H₂O/O-terminated TiN(111), the O filling every site of the would-be next N layer, coverage 1.08 per nm², intact
functional: rev-vdW-DF2
remark: an idealized termination
length of the shortest adsorbate-to-surface O-Ti bond: 2.34 Å